Simulation summary

FeLu$_{2}$C$_{4}$ (No. 72); DFT (r2SCAN); magnetization M: 0.0 Bohr magnetons per atom
Pd$_{2}$MnF$_{6}$ (No. 146); r2SCAN+U; magnetization M: 0.6 Bohr magnetons per atom
Co5O8 (Cmc21); r2SCAN+U; magnetization M: 0.0 Bohr magnetons per atom
xenotime YPO4 (I41/amd); DFT (PBE); magnetization M: 0.0 Bohr magnetons per atom
PbTl$_{2}$GeSe$_{4}$ (No. 121); r2SCANh; magnetization M: 0.0 Bohr magnetons per atom
IrRhTi$_{6}$ (No. 148); DFT (PBE); magnetization M: 0.0 Bohr magnetons per atom
Ir$_{6}$Mn$_{6}$Re (No. 71); DFT (r2SCAN); magnetization M: 0.0 Bohr magnetons per atom
SnCo$_{2}$Mg (No. 225); DFT (PBE); magnetization M: 0.0 Bohr magnetons per atom